Simulation summary

VNO2F6 (space group Cmmm, #65), P = 0.5 GPa by r2SCAN+D3(BJ) → cell volume per atom 11.7 Å^3/atom
Ti5Ir (space group Cmmm, #65) by vdW-DF (remark: doubtful: it includes the strain energy of another functional's geometry) → ΔEf -0.34 eV atom⁻¹
Sr2AuZn2Sb3 (space group P63/mmc, #194), P = 0.5 GPa by vdW-DF2 → cell volume per atom 31.0 Å^3/atom
K4NiP2 (space group R-3m) by GGA-PBEsol (remark: not the ground state) → highest spin magnetic moment among all atomic sites 0.843 Bohr magnetons